ωB97M-V//ωB97X-D3(BJ) gives the gas-phase dissociation SbCl2(OtBu)⁺ → SbCl2 + OtBu⁺ (rearranged) (remark: not checked against measurements; the ion is at best metastable) a dissociation energy at 0 K of -0.45 eV.
HSE06 predicts that the Fe$_{\mathrm{Ga}}$–Cd$_{\mathrm{Ga}}$ pair in gallium nitride (most favourable atomic arrangement for each defect charge) (remark: the spin is unsure; its two charges lie on unlike sites or axes; not checked against measurements) has a transition level above the valence band top at a hydrostatic volume change of -1.5% (+1/0) of 0.073 eV, a transition level above the valence band top at a hydrostatic volume change of +1.5% (+1/0) of 0.077 eV, a transition level above the valence band top at +2% biaxial strain in the (001) plane (+1/0) of 0.095 eV, a transition level above the valence band top at -1% strain under uniaxial stress along [100] in the most favourable orientation (+1/0) of 0.001 eV and a transition level above the valence band top at +1% strain under uniaxial stress along [100] in the most favourable orientation (+1/0) of 0.057 eV.
r2SCAN+rVV10 predicts that Ga/β-Si$_3$N$_4$(0001) (single adatom, clean surface) (remark: this method missed its lab check on metal adatoms; the surface is metastable, as it has a lower form; one such structure, met by chance) has an adsorption energy from the free atom, once it has entered or rearranged the surface of -3.508 eV.
DD-r2SCAN gives the V$_{\mathrm{In}}$–F$_{\mathrm{O}}$ pair in bixbyite indium oxide (6-coordinate In site, mean In–O bond length 2.19 Å, spin-only moments 2 μB (charge +2) and 1 μB (charge +1)) (remark: the same atoms are lower as another defect; such values missed their lab check) an emission width at 0 K (electron capture at charge +2) of 0.49 eV.
HSE06 predicts that polar orthorhombic (Pca21) ZrO2 with Ge on 6.25% of the cation sites and Ce on 6.25% of the cation sites (stress-free, one quasi-random Zr28Ge2Ce2O64 cell) (remark: not checked against measurements; the polar phase is strongly distorted; uncertain, as one strain is very soft) has a Hill bulk modulus of 170 GPa and a Hill shear modulus of 56 GPa.
RPBE on r2SCAN geometries gives Nb_Zr in a-Ru$_{50}$Zr$_{50}$ (site-averaged) (remark: not checked against measurements; a learned potential made the glass; only 1 site gave a value; sites were chosen for an easy hop of the host's atom) a binding energy to a neighbouring Zr vacancy (positive if they attract) of -0.11 eV and a barrier to hop into a neighbouring Zr vacancy of 0.53 eV.
PBEsol on HSE06 geometries predicts that Zn on Si's site next to interstitial Ni in diamond cubic Si (Fd-3m) (charge -1, spin 1/2, about Cs symmetry, nucleus: Ni with 5 Si at 2.30 to 2.34 Å and 1 Zn at 2.38 Å, part of the defect and with the most spin) has a net spin on the atom (in its Voronoi cell) of 0.149 electrons.
r2SCAN on HSE06 geometries predicts that the Ti$_{\mathrm{Al}}$–Mg$_{\mathrm{Al}}$ pair in aluminum nitride (charge +1, spin 1/2, about Cs symmetry, nucleus: Ti with 4 N at 1.88 to 1.93 Å, part of the defect, 4.99 Å from the atom with the most spin) (remark: transition-metal guests' couplings missed their lab check; in a test radical the isotropic part was over 25% off the all-electron value) has an isotropic ⁴⁷Ti hyperfine coupling a of -0.72 MHz and an axial ⁴⁷Ti hyperfine coupling b (A∥ = a + 2b) of -0.11 MHz.
BEEF-vdW on rescaled rev-vdW-DF2 geometries gives an atomic H adlayer on the Al-terminated Al$_3$Ti(110) surface (H coverage of 10.0 atoms/nm²) (remark: the same calculation in rev-vdW-DF2 missed its lab check on pure metals) a mean adsorption energy per H atom (H taken from gaseous ½ H2, negative if exothermic) of 0.02 eV.
r2SCAN molecular dynamics predicts that the recoil ejection of HfF from the surface of HfO$_2$($\bar{1}$11) (monoclinic, fluorinated, 18.3 F/nm²) (simulated at 0 K in a 1.31 nm² cell, one trajectory: HfF (4 Hf-O and 4 Hf-F bonds to the surface, Hf 2.02 Å below the highest atom) kicked as a whole along the outward normal with 12.42 eV, the departing fragment being the kicked atoms plus any ligands held on them, less any that have broken away) (remark: may be off, as the trajectory didn't conserve energy well) has a force pulling the departing fragment back (at 139.06 fs) of 0.46 eV/Å, a force pulling the departing fragment back (at 168.37 fs) of -0.25 eV/Å, a force pulling the departing fragment back (at 198.37 fs) of -0.43 eV/Å, a force pulling the departing fragment back (at 225.37 fs) of 1.76 eV/Å, a force pulling the departing fragment back (at 258.37 fs) of 1.09 eV/Å and a force pulling the departing fragment back (at 292.86 fs) of -0.02 eV/Å.
HSE06 at r2SCAN's lattice predicts that B on Ga's site next to Cu on Ga's site in zinc-blende GaAs (F-43m) (charge -2, Cs symmetry, local vibrational mode: the 2nd highest of 3) has a harmonic wavenumber (64-site cell, one k-point) of 507 cm-1.
LAK on r2SCAN geometries gives an O atom (bonded to 3 Zn; 3.19 Å from the defect) at an O vacancy holding one H (charge -1; as H on metal; the missing O was bonded to 1 Ga and 3 Zn; nearest metals Zn at 1.9 Å, Zn at 2.0 Å, Ga at 2.1 Å, Zn at 2.7 Å and Ga at 2.8 Å) in amorphous 1:3:6 indium-gallium-zinc oxide (remark: such values missed their lab check; a learned potential made the glass; metals trap two of the electrons, and in HSE06 such forms are almost never as stable as charge +1) a quadrupole coupling C_Q of ¹⁷O of 3.11 MHz.
LAK on r2SCAN geometries gives an In atom (bonded to 6 O; 3.81 Å from the defect) at an O vacancy with one H 4.2 Å away (charge +1; as H on metal; the missing O was bonded to 3 In and 1 Zn; the metals nearest to the vacant site are In at 2.0 Å, In at 2.3 Å, In at 2.5 Å, Zn at 2.6 Å and Zn at 2.6 Å) in a-InZnO (In:Zn = 1:1) (remark: such values missed their lab check, which had only other elements; a learned potential made the glass) a quadrupole coupling C_Q of ¹¹⁵In of -94 MHz.
HSE06 gives a near-interface Si dangling bond with three Si back-bonds at Al$_2$O$_3$/Si(001) (0.5 Å into the Si from interface 2, the lower (001) face of Si against Al2O3, total charge -1, reaction: Si-H + H in a bond of the channel → bare Si + H2) (remark: one path at one site in one model; the bonds that change differ from those named; this method missed its lab check) an energy of the initial state relative to the neutral dangling bond alone, H2 in the gas and an electron at the conduction edge of Si of -0.29 eV, an energy of the transition state relative to the neutral dangling bond alone, H2 in the gas and an electron at the conduction edge of Si of 0.83 eV and an energy of the final state relative to the neutral dangling bond alone, H2 in the gas and an electron at the conduction edge of Si of -0.19 eV.
LAK on r2SCAN geometries predicts that H_O-doped MgZnO$_2$ (Pmc21) at 6.25% site fraction, 2.6×10²¹ H/cm³ (ordered alloy, periodic array of neutral dopants, site beside 2 Mg and 2 Zn, at the undoped r2SCAN lattice, site symmetry m, no spin-orbit coupling) (remark: the same calculation in HSE06 missed its lab check; another form is close in energy, and other methods may prefer it; the Fermi level is uncertain) has a Fermi level above the valence band edge of 4.428 eV and a rise of the absorption edge of 1.599 eV.
PBEsol at r2SCAN's lattice predicts that the H$_{\mathrm{i}}$–V$_{\mathrm{Se}}$ pair in zinc selenide (charge -1, C2v symmetry, local vibrational mode: the 2nd highest of 3, a bend or wag of H across its bonds to Zn and Zn) (remark: the cell may be too small) has a harmonic wavenumber (64-site cell, one k-point) of 627 cm-1.
transition-state theory on HSE06-D3(BJ)//r2SCAN+rVV10 with a ωB97M-V cluster correction predicts that the reaction O-H* + WF6 → O-WF5* + HF (first ligand exchange) on α-quartz SiO2(0001) with 9.7 geminal silanols per nm² (1.44 nm² supercell) (remark: r2SCAN+rVV10 missed its lab check on barriers; a lower path may exist) has a log10 of the rate constant of crossing the barrier in s⁻¹ (from the adsorbed state, 300 °C) of 3.7 and a log10 of the rate constant of crossing the barrier in s⁻¹ (from the adsorbed state, 400 °C) of 4.7.
HSE06-D3(BJ)//r2SCAN+rVV10 gives the etch step (*Ge)SiF3 + HF(g) + H2O(g) → *GeH + H2O(g) + SiF4(g) (HF breaking the last Si-Ge back bond, with H2O as the proton's relay) on H-covered Ge(111) with one adatom bound to each topmost Ge (1.25 nm² surface cell) (remark: its k-points omit Γ, so the gap may be too wide; other bonds change too) a calculated gap of the thin slab with its surface states (after the step, with any gaseous product gone) of 1.82 eV, a highest occupied level of the slab (after the step, with any gaseous product gone, relative to vacuum) of -4.87 eV and a lowest unoccupied level of the slab (after the step, with any gaseous product gone, relative to vacuum) of -3.05 eV.
LAK on r2SCAN geometries predicts that a Zn atom (bonded to 3 O; to 4 O without the defect; 2.69 Å from the defect) at an O vacancy (charge 0; the missing O was bonded to 2 In and 2 Zn; nearest metals In at 1.7 Å, Zn at 1.7 Å, In at 2.4 Å, Zn at 2.7 Å and Zn at 3.1 Å) in amorphous 5:1:6 indium-gallium-zinc oxide (remark: such values missed their lab check; a learned potential made the glass) has a quadrupole coupling C_Q of ⁶⁷Zn of 47.2 MHz.
r2SCAN+rVV10 predicts that polar orthorhombic (space group No. 29) Hf$_{0.5}$Zr$_{0.5}$O$_2$ co-substituted with Al (3.12% of cation sites) and Sc (3.12% of cation sites) plus compensating O-site vacancies (1.56% of O sites) (stress-free, single Hf$_{15}$Zr$_{15}$AlScO$_{63}$ special quasirandom structure, collective polarization reversal through the Pbcm intermediate with oxygen crossing the cation planes) (remark: not checked against measurements) has a switching barrier of 135.8 meV per formula unit, an energy of the reversed state relative to the start, with the dopants left in place of 0.3 meV per formula unit and a spontaneous polarization (half the charge switched along c) of 70.6 μC/cm².
r2SCAN with half a core hole gives an O atom (neighbours Ga at 1.83 Å (which has 4 O), Ga at 1.84 Å (4 O), Zn at 1.95 Å (4 O), Zn at 2.33 Å (5 O)) in a-GaZnO (Ga:Zn = 1:1) (undefected host, quenched structure no. 6, broadening width 1 eV, energies corrected to reproduce the experimental peak in ZnO) (remark: not checked against measurements; a learned potential made the glass) a peak cross-section of the O K-edge absorption (1st of 2 peaks) of 1.19 Mb and a peak cross-section of the O K-edge absorption (2nd of 2 peaks) of 0.78 Mb.
r2SCAN+rVV10 predicts that Pt₁ on 1.5% biaxially strained (tensile) graphene has a distance to the nearest C atom (at its lowest site) of 2.07 Å, a height above the clean surface's outermost atom (at its lowest site) of 2.13 Å, a Bader charge (at its lowest site) of 0.03 e and a magnitude of its Hirshfeld spin moment (at its lowest site) of 0.00 μB.
CCSD(T)//ωB97X-D3(BJ) predicts that the gas-phase ion-pair formation e⁻ + GeCl2(OEt) → GeCl2⁻ + OEt⁺ (rearranged) + e⁻ (remark: not checked against measurements) has a thermochemical threshold energy at 0 K of 6.65 eV.
r²SCAN predicts that interstitial Zn in amorphous Ru$_{70}$Ta$_{30}$ (starting positions at the largest voids, after relaxation, mean over sites) (remark: not checked against measurements; a learned potential made the glass) has a solution energy (against bulk Zn) of 0.11 eV.